* Hf3SnSi2Ge2O16 (space group Pmm2): PBE formation energy from the elements -2.41 eV per atom
* CoNiGeSi (space group Pmn21): PBE (remark: doubtful: it includes the strain energy of another functional's geometry) formation energy from the elements -0.38 eV per atom
* MgZn5S3Te3 (space group P31m): PBEsol formation energy from the elements -0.59 eV per atom
* Y2GeSiO7 (space group Cm): r2SCAN (remark: doubtful: it includes the strain energy of another functional's geometry) formation energy from the elements -3.21 eV per atom